Simulation summary

## monoclinic HfO2 (space group P21/c), N on O's site next to interstitial H, charge +1, spin 1/2, on the O site with 3 Hf at a mean 2.08 Å, about C1 symmetry
PBEsol on HSE06 geometries results
remark: this charge is never the stable one
net spin on all the H atoms: 0.04 electrons
net spin on all the Hf atoms: 0.01 electrons
net spin on all the N atoms: 0.60 electrons
net spin on all the O atoms: 0.36 electrons

## alpha-quartz SiO2 (space group P3221), interstitial H next to interstitial H, charge -1, spin 1/2, about C2 symmetry
PBEsol on HSE06 geometries results
remark: this charge is never the stable one
net spin on all the H atoms: 0.76 electrons
net spin on all the O atoms: 0.17 electrons
net spin on all the Si atoms: 0.07 electrons